Computed values

Task: estimate the LAK on r²SCAN geometries result for Si (Fd-3m) with In on 0.781% of the Si sites (3.9×10²⁰ cm⁻³) (periodic array of neutral dopants, at the undoped r2SCAN lattice, no spin-orbit coupling) (remark: not checked against measurements).
Answer: shift on doping of the lowest level into which the valence band edge splits -0.332 eV, spectral weight of the lowest level into which the valence band edge splits 24 %, shift on doping of the second-lowest level into which the valence band edge splits 0.165 eV and spectral weight of the second-lowest level into which the valence band edge splits 74 %